{"formula": "disordered RuO2 layer on Ru(0001), with 3.8 OH per nm² (a model of ruthenium's native oxide) versus amorphous SiO2 with 4.1 OH per nm²", "case": "initial uptake of tricarbonyl(trimethylenemethane)ruthenium after the inhibitor aniline (100 Pa; a full layer wherever it stays), p_precursor = 10 Pa", "xc": "transition-state theory on r²SCAN+rVV10 (no better than guessing on published processes)", "remark": "this method missed its lab check on sticking probabilities; first steps on ideal surfaces, not a film's selectivity; one patch of a glass that a learned potential made; the limits are for a further step that takes 1 s or no time; the reference surface relaxed to a lower form; the slab has a lower form; this approach missed its lab check on selectivity; uptake on oxidised Ru may be too low", "lower limit of log10 of the uptake rate on oxidised Ru over that on SiO2 at 250 °C": -26.6, "lower limit of log10 of the uptake rate on oxidised Ru over that on SiO2 at 350 °C": -22.3, "upper limit of log10 of the uptake rate on oxidized Ru over that on SiO2 at 250 °C": -25.1, "upper limit of log10 of the uptake rate on oxidized Ru over that on SiO2 at 350 °C": -19.0}